Zn5S3Se2 (I-4m2) / PBEsol / density ρ 4.723 g cm⁻³ / mean nearest-neighbor separation 2.359 Å / cell parameter a 3.869 Å / length of lattice vector c 27.29 Å / avg. NN distance at the Zn site (4 neighbors) 2.368 Å
tetragonal cadmium iron oxide (I4_1/amd, tetragonal), sheared by +3% between the [110] and [001] axes / PBEsol / theoretical bandgap energy 0.00 eV; vs measured: CdFe2O4 (Fd-3m): band gap 2.3 eV (n-type)
moissanite-6H (carborundum), (11-20)-plane biaxial strain: -1.2% / PBEsol / cell parameter a 3.056 Å / length of lattice vector c 14.93 Å / density ρ 3.280 g cm⁻³ / mean nearest-neighbor separation 1.870 Å / minimum distance from Si to its nearest neighbors 1.869 Å / largest Si–ligand distance in the first coordination shell 1.880 Å; vs measured: unstrained SiC (6H, P63mc): density 3.21 g/cm³; unstrained SiC (α, hexagonal, P63mc): a = 3.073, c = 15.08 Å
tetragonal BaNi2GeSn (I4mm, tetragonal), +3% uniaxial deformation along [110], cell otherwise fixed / PBE / DOS near EF (about ±0.2 eV) 0.649 states/eV per atom / strain energy Es 4.001 meV atom⁻¹ / uniaxial stress (tension positive) 2.072 GPa
tetragonal GeSiO4 (P-42_1m, tetragonal), (001)-plane biaxial strain: +1.2% / HSE06@PBE / theoretical bandgap energy 4.82 eV
cubic AlSc3N4 (P-43m, cubic), +1.5% uniaxial deformation along [110], cell otherwise fixed / r2SCAN / average electron effective mass 0.47 m_e
orthorhombic PbGe2SiO8 (Pmmm, orthorhombic) / r2SCAN / theoretical bandgap energy 1.12 eV
monoclinic TiZrHf2O8 (P2, monoclinic), under biaxial strain of +2% in the (001) plane, other dimensions fixed / PBEsol / mean nearest-neighbor separation 2.032 Å / minimum distance from Ti to its nearest neighbors 1.996 Å / largest Ti–ligand distance in the first coordination shell 2.023 Å